We ran PBEsol on a (110)-cut slab of ordered Ta₀.₂₅Nb₀.₇₅ (roughly 12 angstroms thick) and found that its D(E) averaged from about 0.2 eV below to about 0.2 eV above EF is 1.325 states/eV per atom.
We ran PBEsol on WRh3 (P63/mmc) and found that its D(E) averaged from about 0.2 eV below to about 0.2 eV above EF is 0.773 states/eV per atom.